Task: estimate the r2SCAN meta-GGA result for trigonal CsLuW2O8 (P-3m1, no. 164).
Answer: calculated least direct gap 5.23 eV

Task: estimate the r2SCAN meta-GGA result for trigonal Hf2Nb2Ge2C3 (P-3m1, no. 164).
Answer: net moment 0.00 μB/atom

Q: What does r2SCAN meta-GGA give for monoclinic V8GeSi9As6 (Cm, no. 8)?
A: The energy of formation is -0.42 eV/atom.

Task: estimate the G0W0@r2SCAN result for orthorhombic LiAl2O2N (Cmc2_1, no. 36).
Answer: calculated excess of the least direct gap over the band gap by G0W0, before the exciton 0.00 eV

Q: What does r2SCAN+rVV10 give for the (210) facet of tetragonal Mg7MoSn8Sb16 (P-4, no. 81)?
A: The surface energy is 0.64 J/m2.

Q: What does NEVPT2 give for CuHgSiPS2 (P21)?
A: The energy of Co²⁺'s ⁴T1(F) band is 0.91 eV and the energy of Co²⁺'s ⁴T1(P) band is 2.37 eV.

Task: estimate the r2SCAN meta-GGA result for the (130) surface of Ta15C14 (Immm).
Answer: work function 3.56 eV

Task: estimate the r2SCAN meta-GGA result for La31InO32Se8S16 (Cmm2).
Answer: volume 20.4 Å³/atom

Task: estimate the RPBE result for the (112) facet of tetragonal TbNiGe (I4_1md, no. 109).
Answer: adsorption energy of C by RPBE 2.13 eV

Task: estimate the r2SCAN+rVV10 result for rhombohedral Zn6SbIO12 (R-3, no. 148).
Answer: energy of formation -1.40 eV/atom

Q: What does r2SCAN meta-GGA give for monoclinic Fe12CN2 (C2/c, no. 15)?
A: The largest atomic moment is 2.68 μB, the magnetisation is 2.22 T, the size of the spin polarisation at Fermi level is 35 % and the lead of parallel spins over the best other order is 83 meV per magnetic atom.

Q: What does r2SCAN meta-GGA give for trigonal LiSbTeO6 (P-31c, no. 163)?
A: The volume is 12.2 Å³/atom.